Calculated properties

[r²SCAN+rVV10] initially clean Si(100)-p(2×2) with buckled dimers after adsorption of 3.4 N atoms per nm², 1.18 nm² cell (remark: a rebuilt layer, which a real surface needn't reach; from a provisional projection): average ICOHP(N–Si) (added N bound to 3 Si, one or more of which sit over 0.6 Å above it) = -7.42 eV, N–Si bond order ⟨ICOBI⟩ for added N with 3-fold Si coordination and at least one bonded Si more than 0.6 Å above it = 0.81